crystal & symmetry & method & volume per atom [Å³ per atom] \\
\hline
YMnNi$_{4}$ & Cmmm & DFT (r2SCAN) & 13.9 \\
Ca$_{2}$PaScP$_{4}$ & P2/m & DFT (r2SCAN) & 22.8 \\
La$_{2}$Mg$_{4}$IrAg & Amm2 & DFT (r2SCAN) & 24.0 \\
Pb3PoO4Br2 & Amm2 & DFT (r2SCAN) & 21.1 \\
RbLuZnSe3 & Cmcm & r²SCAN+rVV10 & 27.1 \\
Ca$_{3}$AgGa$_{3}$Si$_{2}$ & P$\bar{6}$2m & DFT (r2SCAN) & 20.5 \\
Ag$_{6}$I$_{5}$Cl & P3m1 & r²SCAN+rVV10 & 30.5 \\
MgRuPtSn & Pmmm & DFT (r2SCAN) & 16.0 \\
Cs$_{3}$Pu$_{3}$SbS$_{8}$ & R$\bar{3}$m & r²SCAN+rVV10 & 31.1 \\
Ba4CrAs4 & P42/nmc & r²SCAN+rVV10 & 33.3 \\
LaIr$_{2}$Sn$_{4}$ & Pnma & DFT (r2SCAN) & 21.8 \\
V$_{4}$O$_{3}$F$_{9}$ & P1 & r²SCAN+U & 12.5 \\
LaCo$_{2}$Zn$_{5}$ & Immm & DFT (r2SCAN) & 16.6 \\
Li4Fe2Ti3V3O16 & P1 & r²SCAN+U & 10.1 \\
LaIr$_{2}$Zn$_{3}$ & P6/mmm & DFT (r2SCAN) & 17.7 \\
Li$_{4}$SmEr$_{3}$Se$_{8}$ & R$\bar{3}$m & DFT (r2SCAN) & 23.0 \\